A 2D sheet of GeTiSe3 (R-3) (layer number N = 1) was studied in r2SCAN+rVV10, where its near-Fermi-level density of states (DOS, window half-width ≈ 0.2 eV) equals 0.535 states/eV per atom, its spin polarization near the Fermi level equals 68.02 % and its largest local spin magnetic moment μ_spin equals 0.278 Bohr magnetons.
Within DFT (PBEsol), a (110) slab of ZrTaRu (about 11 Å thick, with cobalt in place of the outermost ruthenium) is found to have a near-Fermi-level density of states (DOS, window half-width ≈ 0.2 eV) of 0.955 states/eV per atom, a spin polarization near the Fermi level of 0.43 % and a largest local spin magnetic moment μ_spin of 0.087 Bohr magnetons.
Within DFT (LDA), the (001) surface of ZrPtGe (Pnma) (11.5 Å film) is found to have a near-Fermi-level density of states (DOS, window half-width ≈ 0.2 eV) of 0.560 states/eV per atom.
The (100) surface plane of LaPdNiSb2 (P4/nmm) (9.1 Å thin film) was studied in DFT (LDA), where its near-Fermi-level density of states (DOS, window half-width ≈ 0.2 eV) equals 0.603 states/eV per atom.
Within TM, W6Ag (R-3) is found to have a near-Fermi-level density of states (DOS, window half-width ≈ 0.2 eV) of 0.557 states/eV per atom.
The (001) surface plane of Rh2B (Pnnm) (4.7 Å thin film) was studied in DFT (PBEsol), where its near-Fermi-level density of states (DOS, window half-width ≈ 0.2 eV) equals 1.518 states/eV per atom.
Within DFT (r2SCAN), the (10-10) surface of Pt2PdSn6 (P-3m1) (11.8 Å film) is found to have a near-Fermi-level density of states (DOS, window half-width ≈ 0.2 eV) of 0.447 states/eV per atom.
The (110) surface plane of Ir4Co (I4/m) (8.4 Å thin film) was studied in PBEsol+SOC, where its near-Fermi-level density of states (DOS, window half-width ≈ 0.2 eV) equals 1.374 states/eV per atom, its largest local spin magnetic moment μ_spin equals 1.180 Bohr magnetons and its largest magnitude of the atomic orbital moment μL equals 0.032 Bohr magnetons.
Y3RhPd2Sn3 (P-62m) was studied in mBEEF, where its near-Fermi-level density of states (DOS, window half-width ≈ 0.2 eV) equals 0.423 states/eV per atom.
Within DFT (r2SCAN), the (100) surface plane of ZrNbGa (I4/mmm) (3.8 Å thin film) is found to have a near-Fermi-level density of states (DOS, window half-width ≈ 0.2 eV) of 1.300 states/eV per atom.
A (11-20) slab of V2IrC (roughly 7 angstroms thick, using the ordered phase's crystallographic axes, outermost iridium atoms replaced by copper) was studied in DFT (PBEsol), where its near-Fermi-level density of states (DOS, window half-width ≈ 0.2 eV) equals 0.828 states/eV per atom.
The (100) surface plane of Ca2Sc2Sb2P (I4/mmm) (4.8 Å thin film) was studied in hybrid DFT (HSE06), where its near-Fermi-level density of states (DOS, window half-width ≈ 0.2 eV) equals 0.514 states/eV per atom.